Computed values

triclinic C8H9NOS (P-1, #2), under 1.5 GPa by r2SCAN+rVV10 → theoretical energy band gap 3.66 eV
tetragonal Ag1 Fe1 Pt2 (P4/mmm, #123), using the FePt2Zn cell parameters by PBEsol → theoretical energy band gap 0.00 eV
Ag3Cd2SbO6 (C2/m), on the lattice of Ag3Cd2BiO6 by HSE06 → theoretical energy band gap 1.40 eV
Rb3Cl2Br (P-3m1), on the lattice of K3Cl2Br by TPSS → theoretical energy band gap 5.44 eV
tetragonal Cd1 Rb2 Sb2 Sr1 (P-4m2, #115) by DD-PBE0 → theoretical energy band gap 1.19 eV
C40 TiSi2 (P6222), +1.5% uniaxial strain along [1-100], other dimensions held by HSEsol → theoretical energy band gap 0.00 eV; vs experiment: unstrained TiSi2 (ε): band gap 0 eV (metallic, no gap)
tetragonal Al1 Co3 W2 (P4/mmm, #123), using the Ti2Co3Al cell parameters by r²SCAN → theoretical energy band gap 0.00 eV
rhombohedral Fe4 Hf3 Sn1 (R-3m, #166), using the Hf3Fe4Al cell parameters by r²SCAN → theoretical energy band gap 0.50 eV
orthorhombic C8 O4 Te2 (Pca2_1, #29) by mBJ → theoretical energy band gap 1.97 eV
Na2Hg2CaBi2 (R-3m), +1% biaxial strain in the (0001) plane by r²SCAN → theoretical energy band gap 0.00 eV
trigonal Ba1 K2 Mn1 O8 V2 (P-3m1, #164), -1% isotropic strain within the (11-20) plane by PBEsol → theoretical energy band gap 1.21 eV
triclinic C24H18N6 (P-1, #2), under 1 GPa by optB86b-vdW → theoretical energy band gap 0.20 eV